Simulation summary

r2SCAN run on Sr3PtTe4 [P-1] finished: magnetization M = 0.00 μB/atom
r2SCAN+rVV10 run on Ti3S4F [C2/m] finished: ΔHf = -1.90 eV/atom
r2SCAN run on Sc5Si3 [I4/mcm] finished: maximum local magnetic moment = 0.13 Bohr magnetons, μ0M = 0.08 T, magnitude of the spin polarization at the Fermi level = 60 %, energy gain of the FM state over the most stable alternative spin configuration = 6.4 meV per magnetic atom
r2SCAN run on AgCs₂I [#225], (110) facet finished: surface energy γ = 0.14 J/m²